Calculated properties

SnPbHgO2Cl2 (space group Cm) by r²SCAN (remark: without LO-TO splitting) -> top optical phonon 525 cm-1
triclinic AsSBr (space group #2) by optB88-vdW (remark: without LO-TO splitting) -> top optical phonon 318 cm-1
rhombohedral cesium iridium selenide CsIrSe2 (space group #166), using the CsIrS2 cell parameters by r²SCAN (remark: without LO-TO splitting) -> top optical phonon 247 cm-1
rhombohedral sodium lanthanum indium bromide NaLaIn2Br6 (space group #146) by GGA-PBEsol (remark: without LO-TO splitting) -> top optical phonon 158 cm-1
Mn2PtB2 (space group Cmmm) by GGA-PBEsol (remark: doubtful: it relaxed to a cell whose proportions differ from the given one's by over 8%; without LO-TO splitting) -> top optical phonon 759 cm-1
rhombohedral sodium silver yttrium chloride NaAg2YCl6 (space group #148) by r²SCAN (remark: without LO-TO splitting) -> top optical phonon 259 cm-1
TiPt2Se6 (space group P-3m1), at 8 GPa by GFN1-xTB (tight binding) (remark: without LO-TO splitting) -> top optical phonon 282 cm-1
tetragonal BeZnGe2As4 (space group #82), +1% uniaxial deformation along [110] by SevenNet-l3i5+D3(BJ) (machine-learned potential) (remark: without LO-TO splitting) -> top optical phonon 512 cm-1